Computed values

We ran transition-state theory on rev-vdW-DF2//r2SCAN+rVV10 on the reaction H2(g) + CH3* → H* + CH4(g) (exchange with a surface group; the molecule's H atom bonds to the surface group's C atom, and the rest of the molecule stays on the surface) at a surface Ga atom on otherwise hydrogen-covered GaN(0001) surface (3/4 ML H, with an H-terminated Ga neighbour, 1.05 nm² supercell) (remark: not checked against measurements) and found that its log10 of the rate of crossing the barrier in s⁻¹ (from the gas at 1 Torr, per free site, 700 °C) is -1.0, its log10 of the rate of crossing the barrier in s⁻¹ (from the gas at 1 Torr, per free site, 900 °C) is -0.3 and its log10 of the rate of crossing the barrier in s⁻¹ (from the gas at 1 Torr, per free site, 1100 °C) is 0.2. We ran DD-PBE0 on HSE06 geometries on an aluminum vacancy defect (VAl) in sapphire (aluminum oxide) (charge +2, spin 3/2, about C1 symmetry, nucleus: O with 4 Al at 1.86 to 1.98 Å, 2.3 Å from the atom with the most spin) (remark: a lower, rearranged state exists; the state is in doubt) and found that its isotropic ¹⁷O hyperfine coupling a is -9.98 MHz, its axial ¹⁷O hyperfine coupling b (A∥ = a + 2b) is -6.65 MHz, its quadrupole coupling eQVzz/h of ¹⁷O is 2.93 MHz and its net spin on the atom (in its Voronoi cell) is 0.111 electrons. We ran harmonic transition-state theory on r2SCAN+rVV10//rev-vdW-DF2 on the reaction CHCHCO* + O* → CCHCO* + OH* on Ru(0001) (remark: the same calculation in rev-vdW-DF2 missed its lab check on barriers) and found that its log10 of the forward rate constant in s⁻¹ (200 °C, per site at unit coverages) is -3.2, its log10 of the forward rate constant in s⁻¹ (300 °C, per site at unit coverages) is -0.3, its log10 of the forward rate constant in s⁻¹ (400 °C, per site at unit coverages) is 1.7 and its log10 of the backward rate constant in s⁻¹ (300 °C, per site at unit coverages) is 4.2. When an O atom (bonded to 2 In and 1 Zn; 3.37 Å from the defect) at an O vacancy holding one H (charge +1; as H on metal; the missing O was bonded to 3 In; nearest metals In at 2.1 Å, In at 2.1 Å, In at 2.6 Å, In at 3.3 Å and Zn at 3.5 Å) in amorphous indium gallium zinc oxide with an atomic ratio of In:Ga:Zn = 2:1:2 is calculated with LAK on r2SCAN geometries (remark: such values missed their lab check; a learned potential made the glass), the quadrupole coupling C_Q of ¹⁷O is -2.83 MHz. When the reaction Rh(Me-amd)(CO)2* → Rh(CO)2* + Me-amd* on Si-terminated MnP-type RhSi(011) (axes b < a < c) (Me-amd: N,N'-dimethylacetamidinate) is calculated with RPBE//rev-vdW-DF2 (remark: this method puts whole depositions too far uphill), the reaction energy (each species adsorbed separately) is -0.99 eV. We ran rev-vdW-DF2 on 2V_S (adjacent, same sublayer) in free-standing monolayer 1T-HfS2 (remark: depends on the cell's size; not checked against measurements) and found that its formation energy when neutral (from α-S) is 6.82 eV, its formation energy when neutral (Hf-rich) is 2.10 eV and its formation energy when neutral (S-rich) is 6.82 eV. When the reaction Rh(C2H4)2Cp(g) + 5/2 CH3OH(g) → Rh(s) + 2 C2H4(g) + 5/2 HCHO(g) + 5/2 C2H2(g) + 5/2 H2(g) is calculated with ωB97M-V with measured sublimation enthalpies (remark: this method missed its lab check), the reaction enthalpy at 298 K is 7.01 eV. We ran r2SCAN ΔSCF on r2SCAN+rVV10 geometries on an O atom (in ClMoO2; bonded to Mo) of the adsorbed product of the step MoO2Cl2 → MoO2Cl* + Cl* on clean Si(100)-p(2×2) with buckled dimers (coverage = 0.85/nm2) (remark: its lab check passed, but had no case like this; the product may have lower forms; less sure, as electrons probably drifted into a level that the hole pulls down) and found that its core-level O 1s binding energy (from the vacuum level of the adsorbate-free surface, calibrated to one measured line) is 535.78 eV. When Hf0.5Zr0.5O2 in the polar orthorhombic Pca2_1 phase (no applied stress, one quasirandom Hf16Zr16O64 supercell, single-domain homogeneous reversal, Pbcm-mediated, O crossing from one side of the cation planes to the other) is calculated with r2SCAN+rVV10, the mean travel of the anions relative to the cations is 0.692 Å and the effective charge of an anion over its travel is -2.03 e. We ran r2SCAN with semicore states on a Zn atom (bonded to 4 O at 1.95 to 2.04 Å) in amorphous indium gallium zinc oxide with an atomic ratio of In:Ga:Zn = 4:2:3 (quenched sample no. 5, free of defects) (remark: such values missed their lab check; a learned potential made the glass) and found that its quadrupole coupling C_Q of ⁶⁷Zn is 17.1 MHz. We ran r2SCAN+rVV10 on r2SCAN geometries on cleavage along the (100) plane of RhAl (rhodium aluminide) [Pm-3m] (cleaved with a step, in-plane cell dimensions 4.21 × 4.21 Å) (remark: not checked against measurements; r2SCAN probably overstates the clean faces' magnetism) and found that its relaxed work of separation (both faces together, for the lowest structure found in r2SCAN) is 5.47 J/m². We ran RPBE at r2SCAN's lattice on N on O's site next to P on Si's site in α-quartz SiO2 [P3221] (charge 0, C1 symmetry) and found that its bond length P-N (at the defect) is 1.532 Å. We ran HSE06//r2SCAN+rVV10 on the reaction O(surface) + 2 HF(g) → 2 F(surface) + H2O(g) on rearranged form of fluorinated β-Ga2O3(010), with terminal F and bridging F, after replacing 2.2 O per nm² by 2 F each (surface unit cell of 1.37 nm²) (remark: not checked against measurements; a rebuilt layer, which a real surface needn't reach) and found that its mean reaction energy (from zero up to this coverage) is -0.79 eV and its mean reaction energy (from 1.5 per nm² up to this coverage) is -0.74 eV. When Ag (elemental silver) [Fm-3m] (fully relaxed (111)[11-2] shear deformation) is calculated with r2SCAN meta-GGA, the shortest Ag-Ag distance (among the unstrained crystal's neighbours, at the highest stress) is 2.85 Å and the longest Ag-Ag distance (among the unstrained crystal's neighbours, at the highest stress) is 3.09 Å. When Sn(tBu)(NMe2)3 adsorbed on bare Cu(111) (coverage 0.67 per nm², reacted: split into SnC8H21N2 (on Cu) and C2H6N (on Cu), 1 Sn-N and 1 C-H bonds opened and 1 N-H bond formed) is calculated with vdW-DF2 (remark: the same calculation in r2SCAN+rVV10 missed its lab check; other products may be lower), the reactive adsorption energy from the gas (negative if exothermic) is -1.40 eV. When N on O's site next to interstitial H in anatase TiO2 [I41/amd] (in its lowest form at each charge) is calculated with HSE06 hybrid DFT (remark: not checked against measurements), the relaxation volume (charge 0) is 2.4 Å³, the slope of the formation energy with tensile biaxial strain in the (001) plane (charge 0) is -38 meV/%, the slope of the formation energy with tensile strain under uniaxial stress along [100] (charge 0, minimum over orientations) is -33 meV/% and the slope of the formation energy with tensile strain under uniaxial stress along [100] (charge 0, maximum over orientations) is 3 meV/%. When N(CH3)2-covered Si-terminated Mo5Si3(110) (1.01 nm² surface supercell) is calculated with rev-vdW-DF2 (remark: a forced packing, past saturation), the work function (7.0 per nm²) is 3.21 eV and the mean Bader charge per adsorbate (7.0 per nm²) is -0.62 e. We ran ωB97M-V/SMD//B3LYP-D4 on the cleavage of the Nb–O bond by H3PO4 in water for the NbO(OH)2-ONbO(OH)2 cluster model of Nb2O5 (microsolvated by 3 extra waters, 1 mol/L etchant, metal binds the entering ligand first) (remark: this method missed its lab check; includes the metal's uptake of water; the metal may hold too few waters; forms with a further bridge, which can be much lower, were left out) and found that its electronic energy of the third intermediate relative to the separated reactants (with the bond whole and a new group other than water on the metal) is -124.1 kJ/mol, its electronic energy of the fourth transition state relative to the separated reactants (Nb-O breaks) is -82.0 kJ/mol and its electronic energy of the product complex relative to the separated reactants is -81.7 kJ/mol. We ran DD-r2SCAN on migration of the As_N–v_N pair in AlN (aluminum nitride) (path: the lowest for long-range travel within one plane, charge +1) (remark: a rival form or path lies close; not checked against measurements) and found that its migration volume (positive if pressure raises the barrier) is 5.0 Å³, its slope of the migration barrier with tensile biaxial strain in the (001) plane is -20 meV/%, its slope of the migration barrier with tensile strain under uniaxial stress along [100] (minimum over orientations) is -51 meV/% and its slope of the migration barrier with tensile strain under uniaxial stress along [100] (maximum over orientations) is 61 meV/%. We ran RPBE//rev-vdW-DF2 on the splitting of adsorbed BH2N(C(CH3)(NCH3))(CH3) into surface-bound BH2 and N,N'-dimethylacetamidinate fragments on the (111) face of iridium (Me-amd: N,N'-dimethylacetamidinate) (remark: only an estimate, as no saddle converged; further bonds break past the saddle) and found that its energy of the transition state relative to the gas-phase reactant is -0.27 eV. When the Mo deposition reaction MoOCl3(g) + 3/2 CH3OH(g) → Mo(s) + 3/2 HCHO(g) + 1/2 O2(g) + 3 HCl(g) is calculated with ωB97M(2) with measured sublimation enthalpies (remark: the same calculation in ωB97M-V missed its lab check), the reaction enthalpy at 298 K is 3.64 eV. We ran ωB97X-D3(BJ) on gaseous SrI2⁺ (doublet, rearranged, cation of: strontium diiodide) and found that its zero-point energy is 0.030 eV. When Mn 6-atom cluster supported on TiN(111) with a complete NH layer occupying the next layer of N sites (minimum-energy configuration found, non-reacted with the surface) is calculated with r2SCAN+rVV10 (remark: this method missed its lab check; a larger cell may hold a lower, longer shape; rests on an intact structure that is metastable against reacting with the surface; an idealized termination), the binding energy per atom against isolated adatoms (positive if bound) is -0.02 eV, the energy to detach one atom as an isolated adatom is 0.06 eV, the binding energy per atom against free atoms (positive if bound) is 2.27 eV, the energy to split into adsorbed clusters of 4 and 2 atoms is -0.41 eV and the energy to split into adsorbed clusters of 3 and 3 atoms is -0.57 eV. When a Si dangling bond (backed by two Ge and one Si) with added S near the interface of HfO2/SiO2 on Si0.75Ge0.25(001) strained to Si (0.6 Å into the Si0.75Ge0.25 from interface 4, the lower (001) face of Si0.75Ge0.25 against SiO2) is calculated with HSE06 hybrid DFT (remark: one site in one model; the site was built around H, so may be tight; a lower structure may be missing; not checked against measurements), the binding energy (positive if bound) relative to a free S atom (charge 0 before and after) is 2.79 eV.